First-principles data

Q: What does r²SCAN+rVV10 give for ClF (space group P1) (spin-unpolarized)?
A: The calculated minimum direct energy gap is 2.65 eV.

Task: estimate the DFT-HSE06 result for CsBiF$_4$ (space group P$\bar{3}$m1).
Answer: calculated minimum direct energy gap 6.09 eV

Task: estimate the DFT-HSE06 result for Ba$_3$ZnMn$_2$O$_6$ (space group C2).
Answer: calculated minimum direct energy gap 3.06 eV and theoretical density 5.47 g/cc

Q: What does r²SCAN+U give for BeAl$_2$VO$_6$ (space group Pna2$_1$)?
A: The calculated minimum direct energy gap is 1.48 eV.